Simulation summary

HfTaNb2N4 in P3m1, (11-20) surface, 4.5 Å film by GGA-PBE => specific surface energy 2.3 J/m²
NbRu3Al2 in #65, (010)-oriented surface, slab thickness = 19.1 Å by GGA-PBEsol => specific surface energy 2.4 J/m²
Heusler Co2FeSi, (110)-oriented surface, slab thickness = 6.0 Å by DFT-LDA (remark: doubtful: it includes the strain energy of another functional's geometry) => specific surface energy 2.8 J/m²
B2 CuZn, (110)-oriented surface, slab thickness = 6.2 Å by GGA-PBEsol => specific surface energy 1.4 J/m²
NiTeSe in #156, (11-20)-oriented surface, slab thickness = 5.6 Å by r²SCAN (remark: doubtful: it includes the strain energy of another functional's geometry) => specific surface energy 0.7 J/m²
AlB2-type zirconium boride, (11-20)-oriented surface, slab thickness = 9.4 Å by GGA-PBE (remark: doubtful: it includes the strain energy of another functional's geometry) => specific surface energy 3.4 J/m²
TaCu in #166, (11-20)-oriented surface, slab thickness = 8.4 Å by WC (remark: doubtful: it includes the strain energy of another functional's geometry) => specific surface energy 2.4 J/m²
elemental silver in #225, (111)-oriented surface, slab thickness = 9.4 Å by GGA-PBE (remark: doubtful: it includes the strain energy of another functional's geometry) => specific surface energy 0.7 J/m²; vs measured: Ag (Fm-3m): mean surface energy = 1.12 J/m² (solid at melting point)
L12 La3In in #221, (111)-oriented surface, slab thickness = 8.8 Å by GGA-PBEsol (remark: doubtful: it includes the strain energy of another functional's geometry) => specific surface energy 1.0 J/m²
MgRuN2 in #160, (11-20)-oriented surface, slab thickness = 6.5 Å by GGA-PBE => specific surface energy 0.6 J/m²
In5P4As in #44, (100)-oriented surface, slab thickness = 8.5 Å by RPBE (remark: doubtful: it includes the strain energy of another functional's geometry) => specific surface energy 0.5 J/m²
RuNiSi2 in P21, (100) surface, 9.1 Å film by PET-OMat-S (machine-learned potential) => specific surface energy 2.3 J/m²
wurtzite mercuric selenide, (11-20)-oriented surface, slab thickness = 10.9 Å by GGA-PBEsol => specific surface energy 0.2 J/m²
CaF2-type AuIn2, (110)-oriented surface, slab thickness = 4.7 Å by GGA-PBE => specific surface energy 0.5 J/m²
Zr2GaBi in #38, (010)-oriented surface, slab thickness = 3.9 Å by PET-OMat-S (machine-learned potential) => specific surface energy 1.3 J/m²
platinum digermanide in #58, (100)-oriented surface, slab thickness = 8.7 Å by CHGNet 0.3.0 (machine-learned potential) => specific surface energy 0.8 J/m²
L12 PdCu3, (111)-oriented surface, slab thickness = 6.3 Å by MEAM (force field) => specific surface energy 1.3 J/m²
zinc germanium dinitride in #160, (11-20)-oriented surface, slab thickness = 6.4 Å by GGA-PBE => specific surface energy 1.1 J/m²
Au2CuSn3 in #164, (10-10)-oriented surface, slab thickness = 11.1 Å by PET-MAD-S 1.6 (machine-learned potential) => specific surface energy 0.8 J/m²
MnP-type chromium monophosphide, (001)-oriented surface, slab thickness = 11.9 Å by SevenNet-l3i5 (machine-learned potential) => specific surface energy 1.9 J/m²
tetragonal AIS, (110)-oriented surface, slab thickness = 8.4 Å by PET-OMAD-S (machine-learned potential) => specific surface energy 0.4 J/m²
dicalcium stannate in #55, (100)-oriented surface, slab thickness = 8.6 Å by DFT-LDA => specific surface energy 1.9 J/m²
δ-Al3Ni2 in #164, (0001)-oriented surface, slab thickness = 14.7 Å by GGA-PBE => specific surface energy 1.7 J/m²
TiVC2 in #166, (10-10)-oriented surface, slab thickness = 5.2 Å by SevenNet-l3i5 (machine-learned potential) => specific surface energy 3.4 J/m²